First-principles data

r²SCAN+rVV10 run on Al0.79Y0.21O1.5 glass (remark: a learned potential made the glass; this method failed its lab check; its conductivities tend to be low) finished: κAF(300 K) = 1.21 W/(m·K), 300 K thermal diffusivity = 0.506 mm²/s
r²SCAN+rVV10 run on Hf0.72Si0.28O2 glass (remark: a learned potential made the glass; this method failed its lab check; its conductivities tend to be low) finished: κAF(300 K) = 0.693 W/(m·K), 300 K thermal diffusivity = 0.297 mm²/s
r²SCAN+rVV10 run on SiLaAlOxNy glass (Si:La:Al = 61:34:5, O:N = 81:19) (remark: a learned potential made the glass; this method failed its lab check; its conductivities tend to be low) finished: κAF(300 K) = 0.679 W/(m·K), 300 K thermal diffusivity = 0.341 mm²/s
r²SCAN+rVV10 run on Hf0.35Ti0.35Zr0.3O2 glass (remark: a learned potential made the glass; this method failed its lab check; its conductivities tend to be low) finished: κAF(300 K) = 0.923 W/(m·K), 300 K thermal diffusivity = 0.365 mm²/s
r²SCAN+rVV10 run on Si–B–N–H glass (52 at.% Si, 7 at.% B, 23 at.% N and 18 at.% H, 2.011 g/cc) (remark: a learned potential made the glass; this method failed its lab check; its conductivities tend to be low) finished: κAF(300 K) = 0.607 W/(m·K), 300 K thermal diffusivity = 0.374 mm²/s
r²SCAN+rVV10 run on Si0.61B0.3Zr0.09O1.85 glass (remark: a learned potential made the glass; this method failed its lab check; its conductivities tend to be low) finished: κAF(300 K) = 0.705 W/(m·K), 300 K thermal diffusivity = 0.422 mm²/s
r²SCAN+rVV10 run on amorphous Al32Ge7Te61 oxide (remark: a learned potential made the glass; this method failed its lab check; its conductivities tend to be low) finished: κAF(300 K) = 0.543 W/(m·K), 300 K thermal diffusivity = 0.265 mm²/s
r²SCAN+rVV10 run on amorphous Ge38In10Se52 (remark: a learned potential made the glass; this method failed its lab check; its conductivities tend to be low) finished: κAF(300 K) = 0.208 W/(m·K), 300 K thermal diffusivity = 0.139 mm²/s
r²SCAN+rVV10 run on C0.95Si0.05 glass (3.284 g/cc) (remark: a learned potential made the glass; this method failed its lab check; its conductivities tend to be low) finished: κAF(300 K) = 2.11 W/(m·K), 300 K thermal diffusivity = 1.02 mm²/s
r²SCAN+rVV10 run on SiBOxNy glass (Si:B = 95:5, O:N = 95:5) (remark: a learned potential made the glass; the cells have voids; this method failed its lab check; its conductivities tend to be low) finished: κAF(300 K) = 0.950 W/(m·K), 300 K thermal diffusivity = 0.571 mm²/s
r²SCAN+rVV10 run on Hf0.59Ti0.31Si0.1O2 glass (remark: a learned potential made the glass; this method failed its lab check; its conductivities tend to be low) finished: κAF(300 K) = 0.818 W/(m·K), 300 K thermal diffusivity = 0.329 mm²/s
r²SCAN+rVV10 run on As12Ge8S80 glass (remark: a learned potential made the glass; this method failed its lab check; its conductivities tend to be low) finished: κAF(300 K) = 0.157 W/(m·K), 300 K thermal diffusivity = 0.116 mm²/s
r²SCAN+rVV10 run on Ge46Se13Te41 glass (remark: a learned potential made the glass; this method failed its lab check; its conductivities tend to be low) finished: κAF(300 K) = 0.162 W/(m·K), 300 K thermal diffusivity = 0.122 mm²/s
r²SCAN+rVV10 run on B0.57Si0.43 glass (2.421 g/cc) (remark: a learned potential made the glass; this method failed its lab check; its conductivities tend to be low) finished: κAF(300 K) = 0.808 W/(m·K), 300 K thermal diffusivity = 0.376 mm²/s
r²SCAN+rVV10 run on Ge29S71 glass (remark: a learned potential made the glass; this method failed its lab check; its conductivities tend to be low) finished: κAF(300 K) = 0.197 W/(m·K), 300 K thermal diffusivity = 0.157 mm²/s
r²SCAN+rVV10 run on Ti0.61La0.39O1.805 glass (remark: a learned potential made the glass; this method failed its lab check; its conductivities tend to be low) finished: κAF(300 K) = 0.861 W/(m·K), 300 K thermal diffusivity = 0.357 mm²/s
r²SCAN+rVV10 run on Ge19S17Sb36Te28 glass (remark: a learned potential made the glass; this method failed its lab check; its conductivities tend to be low) finished: κAF(300 K) = 0.147 W/(m·K), 300 K thermal diffusivity = 0.115 mm²/s
r²SCAN+rVV10 run on amorphous Si90Ba10 oxide (remark: a learned potential made the glass; this method failed its lab check; its conductivities tend to be low) finished: κAF(300 K) = 0.850 W/(m·K), 300 K thermal diffusivity = 0.502 mm²/s
r²SCAN+rVV10 run on Ge22Sb28Si20Te30 glass (remark: a learned potential made the glass; this method failed its lab check; its conductivities tend to be low) finished: κAF(300 K) = 0.156 W/(m·K), 300 K thermal diffusivity = 0.120 mm²/s
r²SCAN+rVV10 run on In0.52Ga0.48O1.5 glass (remark: a learned potential made the glass; this method failed its lab check; its conductivities tend to be low) finished: κAF(300 K) = 0.791 W/(m·K), 300 K thermal diffusivity = 0.312 mm²/s
r²SCAN+rVV10 run on non-crystalline In0.51Sn0.29Zn0.12Ge0.08Ox (remark: a learned potential made the glass; this method failed its lab check; its conductivities tend to be low) finished: κAF(300 K) = 0.766 W/(m·K), 300 K thermal diffusivity = 0.308 mm²/s
r²SCAN+rVV10 run on amorphous Ge27In15Te58 (remark: a learned potential made the glass; this method failed its lab check; its conductivities tend to be low) finished: κAF(300 K) = 0.146 W/(m·K), 300 K thermal diffusivity = 0.119 mm²/s
r²SCAN+rVV10 run on amorphous Sb33S36Te31 (remark: a learned potential made the glass; this method failed its lab check; its conductivities tend to be low) finished: κAF(300 K) = 0.165 W/(m·K), 300 K thermal diffusivity = 0.129 mm²/s
r²SCAN+rVV10 run on Si0.46N0.34C0.2 glass (2.993 g/cc) (remark: a learned potential made the glass; this method failed its lab check; its conductivities tend to be low) finished: κAF(300 K) = 1.50 W/(m·K), 300 K thermal diffusivity = 0.706 mm²/s
r²SCAN+rVV10 run on amorphous Al47Si35Ba18 oxide (remark: a learned potential made the glass; this method failed its lab check; its conductivities tend to be low) finished: κAF(300 K) = 0.772 W/(m·K), 300 K thermal diffusivity = 0.412 mm²/s
r²SCAN+rVV10 run on amorphous Ti50Ta26Zr24 oxide (remark: a learned potential made the glass; this method failed its lab check; its conductivities tend to be low) finished: κAF(300 K) = 0.945 W/(m·K), 300 K thermal diffusivity = 0.377 mm²/s
r²SCAN+rVV10 run on amorphous Ge37Se63 (remark: a learned potential made the glass; this method failed its lab check; its conductivities tend to be low) finished: κAF(300 K) = 0.167 W/(m·K), 300 K thermal diffusivity = 0.126 mm²/s
r²SCAN+rVV10 run on Hf0.54Si0.36Al0.1O1.95 glass (remark: a learned potential made the glass; this method failed its lab check; its conductivities tend to be low) finished: κAF(300 K) = 0.673 W/(m·K), 300 K thermal diffusivity = 0.300 mm²/s
r²SCAN+rVV10 run on Zr0.61Sr0.39O1.61 glass (remark: a learned potential made the glass; this method failed its lab check; its conductivities tend to be low) finished: κAF(300 K) = 0.789 W/(m·K), 300 K thermal diffusivity = 0.355 mm²/s
r²SCAN+rVV10 run on Te0.7Si0.3 glass (remark: a learned potential made the glass; this method failed its lab check; its conductivities tend to be low) finished: κAF(300 K) = 0.111 W/(m·K), 300 K thermal diffusivity = 0.105 mm²/s
r²SCAN+rVV10 run on Hf0.76Sc0.14Ta0.1O1.98 glass (remark: a learned potential made the glass; this method failed its lab check; its conductivities tend to be low) finished: κAF(300 K) = 0.866 W/(m·K), 300 K thermal diffusivity = 0.341 mm²/s
r²SCAN+rVV10 run on Zn0.63Sn0.26In0.11O1.315 glass (remark: a learned potential made the glass; this method failed its lab check; its conductivities tend to be low) finished: κAF(300 K) = 0.795 W/(m·K), 300 K thermal diffusivity = 0.301 mm²/s